Calculated properties

Q: What does r2SCAN meta-GGA give for In2AlP3 (I-4m2)?
A: The magnetic moment is 0.00 μB per atom.

Task: estimate the r2SCAN meta-GGA result for tetragonal Rh2YSi2 (I4/mmm).
Answer: magnetic moment 0.00 μB per atom

Q: What does r2SCAN meta-GGA give for cadmium metagermanate ilmenite?
A: The magnetic moment is 0.00 μB per atom.

Task: estimate the r2SCAN meta-GGA result for YNi4O8 (R-3m) (remark: the magnetic order is undecided).
Answer: magnetic moment 0.08 μB per atom

Task: estimate the r2SCAN meta-GGA result for Ti3NiAl2C (Fd-3m).
Answer: magnetic moment 0.00 μB per atom

Q: What does r2SCAN meta-GGA give for trigonal Pb2Ag3K2O6 (P-31m)?
A: The magnetic moment is 0.00 μB per atom.

Task: estimate the r2SCAN meta-GGA result for hexagonal BN (boron nitride) (P63/mmc).
Answer: magnetic moment 0.00 μB per atom

Q: What does r2SCAN meta-GGA give for monoclinic NbTiAlO6 (Pc)?
A: The magnetic moment is 0.00 μB per atom.